Simulation summary

At the r2SCAN+SOC level, the (110) surface of Ti3MoRu2 (P4/mmm) (8.7 Å film) shows a work function of 4.48 eV.
According to HSE06 hybrid DFT, a neutral copper vacancy (V_Cu) (8-fold site) in MgLa2Cu3Zn4 (P-4m2) (30-atom cell) (remark: doubtful: the cells may differ in a second way, such as a distortion that only some of them made, so their differences needn't come from the stated change) has a density of states within about 0.4 eV of the Fermi level of 0.587 states/eV per atom.